Computed values

We ran HISS on the H-decorated V_O near the interface between the (100) face of orthorhombic Hf0.5Zr0.5O2 and amorphous SiO2 (in o-Hf0.5Zr0.5O2, 5.9 Å away from interface 1) (remark: one site in one model; a metastable level in HSE06; the passivant doesn't stay bonded at the defect; a nearby site is lower; a lower state of another sort isn't counted; its depth differs with its charge; the same calculation in HSE06 missed its lab check) and found that its transition level above valence band of orthorhombic Hf0.5Zr0.5O2 (+3/+2) is 4.20 eV.

We ran HSE06 on the Cl-decorated V_O near the interface between the (100) face of orthorhombic Hf0.5Zr0.5O2 and amorphous Al2O3 (z = 0.0 Å into amorphous Al2O3, with z = 0 at interface 1) (remark: one site in one model; one charge is only metastable; this method missed its lab check) and found that its transition level above valence band of orthorhombic Hf0.5Zr0.5O2 (-2/-3) is 5.84 eV.